First-principles data

Within PBE+D3(BJ), AlGaSb2(010) surface (#26) (film thickness 22.7 Å) is found to have a VBM depth below vacuum of 4.5 eV. An atomically thin sheet of Ti2N2ClBr (#25) (3-layer stack) was studied in PBE+D3(BJ) (remark: doubtful), where its electron affinity equals 5.5 eV. Substitutional Ag on the Cu site (Ag(Cu)) in GaCd2CuS4 (#121) (1 in every 5 substituted) was studied in HSE06+D4, where its calculated maximum gap around the Fermi energy equals 1.898 eV and its calculated E_gap (HOMO-LUMO) equals 1.898 eV. Within TPSS, substitutional Sb on the Mo site (Sb(Mo)) in 2H-MoSe2 (1 in every 8 substituted) is found to have a calculated E_gap (HOMO-LUMO) of 0.000 eV. Within DFT (PBE), Fe2N(001) surface (#60) (film thickness 7.1 Å) is found to have a net magnetization of 1.2 μ_B/atom. Within r2SCAN meta-GGA, a neutral In-site vacancy (V(In)) (next to 3 As and 1 P) in GaIn2P2As (#156) (24-atom supercell) is found to have an average outward displacement of the defect's nearest neighbors of -0.291 Å and a largest displacement magnitude among host-lattice atoms of 0.353 Å. Al5PAs4 (#8) was studied in DFT (PBEsol), where its length of lattice vector a equals 13.22 Å, its unit cell dimension b equals 3.988 Å and its length of lattice vector c equals 9.764 Å. Neutral antisite Se on the Sn sublattice (Se(Sn)) in rock-salt SnSe (32-atom supercell) was studied in optB86b-vdW, where its calculated E_gap (HOMO-LUMO) equals 0.000 eV. SnPdAg2(100) surface (#59) (film thickness 9.4 Å) was studied in r2SCAN meta-GGA, where its surface energy per unit area equals 0.8 J/m^2. Within DFT (PBEsol), Tl3Br2I (#187) is found to have a θD from the mean sound velocity of 92.72 K. KO4Br (#88) was studied in DFT (PBEsol) (remark: doubtful), where its shortest interatomic distance equals 1.654 Å. A neutral Se-site vacancy (V(Se)) (site 3 of 5) in ZnHg4Se5 (#8) (30-atom supercell, referenced to the pure elements) was studied in DFT (PBEsol), where its energy of formation equals 1.5 eV. Within r2SCAN+D3(BJ)-ATM, Li2ClF (#123) is found to have a mean electronic dielectric constant ε∞ of 2.455, a long-wavelength index of refraction (isotropic average) of 1.567 and an extraordinary minus ordinary refractive index of -0.036. Within DFT-LDA, a (100) slab of InPd2Lu2 (~8 Å thick, indexed on the ordered crystal's axes, outermost Lu replaced by Hf) is found to have a WF of 4.2 eV. Within PET-MAD-S 1.6 (machine-learned potential), As substituting for Sn in AuSn (Cmcm) (under -1.5% of biaxial strain in the (11-20) plane, 1 in 16) is found to have a ΔE_sub of 0.6 eV. Within DFT (PBE), TiV2HfO8 (#35) (remark: doubtful) is found to have a maximum local spin moment of 1.173 μB. Within HSE03, Ga3PAs2(100) surface (#44) (film thickness 3.9 Å) is found to have a calculated minimum direct energy gap of 2.328 eV. Sn2CuAu (#164) was studied in PET-MAD-S 1.6 (machine-learned potential), where its volume equals 21 Å3/atom. GaAl2Tl3Zn3O12 (#8) was studied in WC (remark: doubtful: it includes the strain energy of another functional's geometry), where its enthalpy of formation equals -1.7 eV atom⁻¹. Within HSE06 hybrid DFT, substitutional Pt on the Hf site (Pt(Hf)) in a sheet of HfSe2 (1 in every 12 substituted) is found to have a VBM depth below vacuum of 5.9 eV. AlGa6P2As5 (#160) was studied in PET-OMAD-S (machine-learned potential), where its enthalpy of formation equals -0.3 eV atom⁻¹. Within PET-OMat-S+D3(BJ) (machine-learned potential), AlB2P2As (Imm2) (remark: without LO-TO splitting) is found to have an ω_max(Γ) of 711 1/cm. Within DFT (PBEsol), Al2PSb (#25) is found to have a volume of 25 Å3/atom. Within DFT-LDA, substitutional C on the N site (C(N)) (site 1 of 2) in BN (#187) (1 in every 18 substituted) is found to have a total magnetization of the cell of 1 μB and a maximum local spin moment of 0.549 μB.